Simulation summary

Lu3O4I in P4/mmm was studied in PBE, where its volume equals 18 Å³ per atom.